DFT results

At the DFT-PBEsol level, Si randomly substituted for Al in cubic aluminum (space group Fm-3m) (concentration of 5.8 per 100 host sites) shows a typical Si–Si NN distance of 3.63 Å, a typical separation of Si from its nearest Al neighbour of 2.78 Å and a typical Al–Al NN distance of 2.81 Å.